{"compound": "NiAl", "space_group": "Pm-3m", "system": "in tension along [221], other stresses relaxed", "method": "r2SCAN", "remark": "past the first instability in r2SCAN", "stiffness of the softest long-wavelength acoustic wave (at 10% tensile strain) [GPa]": 7.6, "stiffness of the softest long-wavelength acoustic wave (at 12.5% tensile strain) [GPa]": 4.4, "stiffness of the softest long-wavelength acoustic wave (at 15% tensile strain) [GPa]": -0.7, "stiffness of the softest long-wavelength acoustic wave (at 17.5% tensile strain) [GPa]": -6.8}
{"compound": "Cl-substituted GaN(0001) (2.9 NH2 replaced per nm², top Ga initially 75% NH2-capped and 25% NH3-capped)", "system": "reaction NH2(surface) + HCl(g) → Cl(surface) + NH3(g), 1.05 nm² cell", "method": "rev-vdW-DF2//r²SCAN+rVV10", "remark": "not checked against measurements; the polar slab has an unscreened field", "mean reaction energy (from zero up to this coverage) [eV]": -1.11, "mean reaction energy (from 1.0 per nm² up to this coverage) [eV]": -1.02}
{"compound": "protonolysis reaction Al(C2H5)2Cl(g) + HCl(g) → Al(C2H5)Cl2(g) + C2H6(g)", "method": "transition-state theory with Eckart tunneling on ωB97M-V//ωB97X-D3(BJ)", "remark": "this method missed its lab check on rates", "log10 of the reaction probability per collision (100 °C, high-pressure limit)": -4.7, "log10 of the reaction probability per collision (200 °C, high-pressure limit)": -4.6, "log10 of the reaction probability per collision (300 °C, high-pressure limit)": -4.4, "log10 of the reaction probability per collision (400 °C, high-pressure limit)": -4.3}
{"compound": "the aqueous cleavage of the B-O bond of BF2-OSi(OH)3 (a cluster model of borosilicate glass) by H2F3⁻", "system": "3 further explicit waters, etchant at 1 mol/L, associative path", "method": "PBE0-D3(BJ)/SMD//B3LYP-D4", "remark": "this method missed its lab check", "Gibbs energy barrier at 25 °C (largest rise from the reactants or any minimum reached first, even off the path) [kJ/mol]": 89.4, "log10 of the Eyring rate per bond in s⁻¹ (25 °C, 1 mol/L of etchant)": -2.9}
{"compound": "beta-Si3N4", "system": "C(N)-B(Si) pair, on the N site with 3 Si neighbours at a mean 1.73 Å, net spin 0 μB at charge 0 and 1 μB at charge -1", "method": "DD-r²SCAN", "remark": "such values missed their lab check", "emission width at 0 K (electron capture at charge 0) [eV]": 1.08}
{"compound": "reaction HCHO* → CH2* + O* on Ir(111) precovered with 1.9 hfac per nm²", "system": "1.61 nm² cell, hfac: hexafluoroacetylacetonate", "method": "RPBE//rev-vdW-DF2", "remark": "any barrier to entering the layer is left out", "energy of the transition state relative to the gas-phase reactant [eV]": 1.37}
{"compound": "substitutional W on the Ni site at the NiAl(110)/Ru(0001) coincidence interface", "system": "one solute atom per 0.93 nm², matched at 8:15 surface cells, rotated by 30°, Ru strained by -0.2% and -2.2%", "method": "r2SCAN", "remark": "this method missed its lab check; an idealized interface, with no sites tried inside the Ru; the conductor would break within itself first", "Rice-Wang change in the work of separation per solute atom (negative if embrittling) (solute on the NiAl fracture surface) [eV]": 0.85, "change in the work of separation per area (solute on the NiAl fracture surface) [J/m²]": 0.15}
{"compound": "the reaction HCOOH* → HCO* + OH* on Ru(0001) precovered with 5.9 CO per nm²", "system": "1.02 nm² cell", "method": "RPBE//rev-vdW-DF2", "energy of the transition state less that on the clean surface, both relative to the gas [eV]": 0.46}
{"compound": "hydroxyl-terminated α-Al2O3(0001) at a bridging OH coverage of 15.3 nm⁻²", "system": "Cl atom (in Cl3HOW; bonded to W; one of 3 alike) of the adsorbed product of the step O-WCl4* + H2O → O-WCl3(OH)* + HCl (earlier: WCl5 binds at O-H and loses Cl as HCl), coverage 0.73 per nm²", "method": "PBEsol ΔSCF on r²SCAN+rVV10 geometries", "remark": "not checked against measurements; the product may have lower forms", "core-level Cl 2p3/2 binding-energy shift (relative to Cl bonded to H in gaseous HCl) [eV]": -5.19}
{"compound": "α-cristobalite SiO2(101) surface with 4.9 single silanol groups/nm²", "system": "reaction O-SnMe3* + H2O → O-SnMe2(OH)* + CH4 (co-reactant's ligand exchange; following O-H* + SnMe4 → O-SnMe3* + CH4; the grafted Sn is bonded to one O of the surface), 1.63 nm² cell", "method": "HSE06-D3(BJ)//r²SCAN+rVV10 with a CCSD(T) cluster correction", "remark": "not checked against measurements", "adsorption energy before reaction (negative if bound) [eV]": -0.71, "reaction energy (from the separated reactants to the separated products) [eV]": -0.82, "reaction energy (from the separated reactants to the adsorbed products, before desorption) [eV]": -0.93, "desorption energy of the gaseous product [eV]": 0.11}
{"compound": "GeSe in non-crystalline form", "system": "reaction Ge-Ge + NH3 → Ge-NH2 + H-Ge of one molecule with one Ge-Ge bond, at one 2.64 Å bond picked as typical, with the attacked Ge bonded to 2 Se and 1 Ge, and the leaving Ge to 2 Se and 2 Ge at angles of 109°, 111° and 131° to the bond, with the molecule beside it, before it reacts", "method": "r²SCAN+rVV10", "remark": "a learned potential made the glass", "distance from the attacked Ge to the leaving Ge [Å]": 2.56, "distance from the attacked Ge to the molecule's N [Å]": 2.05, "distance from the molecule's N to the transferred H [Å]": 1.02, "distance from the leaving Ge to the transferred H [Å]": 3.23}
{"compound": "bare m-ZrO2(-111) surface", "system": "surface Zr atom (bonded to 6 O, and to O of the adsorbate; 1.2 Å below the adsorbate-free surface's top heavy atom) beside reacted SiMe3(OH) (split into C3H9OSi (on Zr) and H (on O)), coverage 0.75 per nm²", "method": "r²SCAN ΔSCF on r²SCAN+rVV10 geometries", "remark": "its lab check passed, but had no case like this; other products may be lower; less sure for a transition metal in a compound", "core-level Zr 3d5/2 binding-energy shift (relative to the substrate's own line) [eV]": -0.23, "initial-state part of the Zr 3d5/2 shift (relative to the substrate's own line) [eV]": -0.36, "final-state (screening) part of the Zr 3d5/2 shift (relative to the substrate's own line) [eV]": 0.13}
{"compound": "HfN", "space_group": "Fm-3m", "system": "in tension along [111], other stresses relaxed", "method": "r2SCAN", "remark": "past the first instability in r2SCAN", "transverse strain (perpendicular to the load and to [1-10], at 50% tensile strain) [%]": -4.6}
{"compound": "clean TiN(100)", "system": "one impact of a neutral 5 eV Cl atom, incident along the normal, aimed at a point 0.1 Å from the highest Ti atom, on a line that passes 0.10 Å from Ti 0.2 Å below the top and 0.10 Å from N 2.2 Å below the top, slab at 0 K, depths below the host's highest atom, negative above it", "method": "r²SCAN molecular dynamics", "remark": "the total energy wasn't well conserved; one trajectory, not a mean", "kinetic energy of the slab (at 76.1 fs) [eV]": 3.77, "kinetic energy of the slab (at 97.8 fs) [eV]": 3.45, "kinetic energy of the slab (at 170.7 fs) [eV]": 2.37, "kinetic energy of the slab (at 223.6 fs) [eV]": 2.26, "kinetic energy of the slab (at 292.1 fs) [eV]": 3.39, "kinetic energy of the slab (at 367.6 fs) [eV]": 2.38}
{"compound": "uncovered (110) surface of TiO2 with the rutile structure", "system": "ordered monolayer of the thiol C6H6S (R-SH → RS* + H*, R = phenyl, H* on a surface anion)", "method": "optB88-vdW on rev-vdW-DF2 geometries", "remark": "this kind of calculation missed its lab check; sensitive to the slab's thickness; at one density or more, not every molecule is bonded to the surface; at one density or more, protons moved, so the layer isn't quite the equation's product", "packing density with the lowest energy per molecule (out of 2.61, 3.49 and 5.23) [molecules/nm²]": 2.61}
{"compound": "bixbyite Y2O3", "system": "Zr(Y)-Al(Y) pair, charge 0, spin 1/2, on the Y site with 6 O at a mean 2.28 Å and the Y site with 6 O at a mean 2.28 Å, about C1 symmetry, nucleus: Zr with 6 O at 2.01 to 2.23 Å, part of the defect, 6.01 Å from the atom with the most spin", "method": "r²SCAN on HSE06 geometries", "remark": "hardly checked against measurements for such a metal; the isotropic part lacks core polarization; in a test radical the isotropic part was over 25% off the all-electron value", "axial ⁹¹Zr hyperfine coupling b (A∥ = a + 2b) [MHz]": -0.03}